Simulation summary

[hybrid DFT (HSE06)] ZnZrO3 (R-3): calculated energy band gap = 5.67 eV
[r2SCANh] Cu15GaB16Se16S16 (P1): calculated energy band gap = 1.36 eV
[r2SCAN+rVV10] niobium oxytribromide (NbOBr3) (P-42_1m): calculated energy band gap = 2.23 eV
[hybrid DFT (HSE06)] BaMg2Si2O7 (C2/c): calculated energy band gap = 6.47 eV
[DFT (r2SCAN)] TiAl2Si (P4_2/mmc): calculated energy band gap = 0.00 eV
[hybrid DFT (HSE06)] antimony pentoxide (Sb2O5) (P2_1/c): calculated energy band gap = 2.72 eV [expt.: Sb2O5 (phase not stated): band gap 3.0 eV (anodic passive film on the metal)]
[HSE06+D3] silicon monosulfide (SiS) (P2_1/c): calculated energy band gap = 0.91 eV
[hybrid DFT (HSE06)] BPH (P-3m1): calculated energy band gap = 3.45 eV